Calculated properties

scandium monogermanide(001) slab in Pnma, 5.4 Å thick / r²SCAN / avg. NN distance rNN 2.647 Å / film thickness measured between the outermost atomic centers 4.262 Å / shortest nearest-neighbor distance 2.603 Å
Hf3C2Sn MAX phase, bismuth-on-tin substitution, 1 out of 6 / r2SCAN+SOC (remark: doubtful: it includes the strain energy of another functional's geometry) / substitutional energy 0.85 eV
CaCoGa6 in P4/mmm, neutral Ga vacancy (9-fold site), 32-atom cell, from the pure elements / OFR2 (remark: doubtful: it includes the strain energy of another functional's geometry) / formation energy E_f 1.52 eV
SrHOBr in C2/m, nitrogen-on-oxygen substitution, 1 out of 8 / GGA-PBEsol / lattice constant a 10.89 Å / cell parameter along the b axis 4.290 Å / c lattice constant 7.200 Å / mean nearest-neighbor distance dNN of the dopant site 1.039 Å / per-atom volume change ΔV/V0 0.254 %
rock-salt titanium mononitride, palladium-on-titanium substitution, 1 out of 27 / GGA-PBEsol / density of states within about 0.4 eV of the Fermi energy 0.380 states/eV per atom
Hg4Si3GeS4 in Cm / PET-OMAD-S (machine-learned potential) / transverse wave speed cT in a polycrystalline solid 1.349 km s⁻¹ / elastic-constant Debye temperature TD 162.8 K
TiNbAlC in P-3m1 / DFT-LDA / density of states within about 0.4 eV of the Fermi energy 0.355 states/eV per atom
Mn3Au4 in I4/mmm, (110) surface, 7.0 Å film / GGA-PBEsol (remark: not the ground state) / work function 4.79 eV
SrAs3 in C2/m / OFR2 / theoretical electronic band gap 0.00 eV
WSSe in P-6m2, bismuth-on-selenium substitution, doped with 12.5% bismuth / r2SCAN+D3(BJ) (remark: doubtful: the moment doesn't fit the electron count, so bands are partly filled on this k-mesh) / net spin magnetic moment per cell 0.750 μ_B / maximum local spin moment 0.114 μ_B
In3Al3PAs5 in Pm, sulfur-on-arsenic substitution (site 3 of 5), 1 out of 10 / r²SCAN / substitutional energy 0.17 eV
Tl2HgSiTe4 in I-42m / PET-OMat-S (machine-learned potential) / volume per atom 33.4 Å3/atom
UPt2Sn(11-20) slab in P63/mmc, 10.3 Å thick / DFT-LDA (remark: doubtful: it includes the strain energy of another functional's geometry) / surface energy σ 1.59 J/m2
Ga2V2O7(110) slab in C2/m, 14.6 Å thick / r²SCAN / avg. NN distance rNN 1.810 Å / film thickness measured between the outermost atomic centers 13.88 Å / shortest nearest-neighbor distance 1.659 Å
SnPtS4 in P3m1 / r²SCAN / theoretical maximum bandgap in the neighbourhood of the Fermi energy 1.002 eV / theoretical E_gap (HOMO-LUMO) 1.002 eV
Nb3Pd, film with its surfaces parallel to the (010) planes, ≈9-Å-thick layer, film plane {110} in the underlying cubic frame, outermost Nb exchanged for Zr / rev-vdW-DF2 / work function 4.39 eV
Ca6Mg2N in Fm-3m, neutral calcium self-interstitial, 36-site supercell / r²SCAN / greatest distance moved by any host atom 0.985 Å
Sn7Ge6Si3 in Pm, neutral vacancy on the germanium sublattice (site 4 of 6), 32-site supercell, all Δμ = 0 relative to the elemental phases / BEEF-vdW (remark: doubtful: it includes the strain energy of another functional's geometry) / formation energy E_f -0.07 eV
Cu2Sn in P4/nmm, germanium-on-tin substitution, 1 out of 8 / HSE (remark: doubtful: it includes the strain energy of another functional's geometry) / substitutional energy 0.36 eV
RaSnF6 in R-3 / GGA-PBEsol / formation enthalpy -3.08 eV per atom
Mg2SeTe(110) slab in P4/mmm, 8.6 Å thick / r²SCAN / surface energy σ 0.28 J/m2
D019 WCo3 in P63/mmc, titanium-on-tungsten substitution, 1 out of 6 / r²SCAN / density of states within about 0.4 eV of the Fermi energy 0.580 states/eV per atom / spin polarisation in the vicinity of the Fermi level -10.25 % / net spin magnetic moment per cell 8.167 μ_B / maximum local spin moment 0.698 μ_B
LiAl4InS4Se4 in P-42m / r²SCAN / volume per atom 23.5 Å3/atom
Th2NSbO, film with its surfaces parallel to the (100) planes, around 10 angstroms thick, outermost thorium swapped out for hafnium / HSE / work function 3.63 eV
Zr3ScCo8Al4 in Pm-3m / HSE / theoretical electronic band gap 0.00 eV
CuGeF6 in P-1, neutral Cu vacancy, 32-atom cell, from the pure elements / HSE (remark: doubtful: it includes the strain energy of another functional's geometry) / formation energy E_f 7.88 eV
LuZn12 in C2/m, gallium-on-zinc substitution (10-fold site), 1 out of 24 / PET-MAD-S 1.6 (machine-learned potential) / substitutional energy 0.30 eV
MnIn2SnO6 in R-3, neutral Sn-on-In antisite, 30-atom cell / r²SCAN (remark: not the ground state) / density of states within about 0.4 eV of the Fermi energy 0.045 states/eV per atom / spin polarisation in the vicinity of the Fermi level -7.59 % / net spin magnetic moment per cell 14.98 μ_B / maximum local spin moment 4.398 μ_B
Sc5Al3N8 in P2/m, neutral vacancy on the scandium sublattice (site 2 of 4), 32-site supercell / HSE (remark: doubtful: the run may have ended in a false, metastable or unconverged electronic or spin state) / theoretical maximum bandgap in the neighbourhood of the Fermi energy 1.813 eV / net spin magnetic moment per cell 0.000 μ_B / maximum local spin moment 0.005 μ_B
Hf2B3 in Cmcm, Al substituting for B (site 3 of 3), 1 in 30 / GGA-PBEsol / substitutional energy 2.56 eV
Ga2S3 in I41md, Zn substituting for Ga, 1 in 16 / r²SCAN / lattice constant a 6.760 Å / c lattice constant 10.69 Å / average bond length at the dopant site (4 nearest neighbors) 2.346 Å / per-atom volume change ΔV/V0 -0.075 %
FePt2Ni5 in Cmmm, neutral oxygen interstitial, 32-site supercell / r²SCAN / density of states within about 0.4 eV of the Fermi energy 0.846 states/eV per atom / spin polarisation in the vicinity of the Fermi level -66.35 % / maximum local spin moment 3.286 μ_B